formula & case & theory & molar reaction entropy Δ$_r$S at T = 298 K and p = 1 bar [J/(mol K)] & ΔZPE_rxn [kJ mol⁻¹] \\
\hline
gas-phase reaction Pt(acac)2 + O → Pt(CH$_3$C(O)CHC(CH$_2$)O)(acac) + OH & acac: acetylacetonate & ωB97X-D3(BJ) & 30.9 & -13.0 \\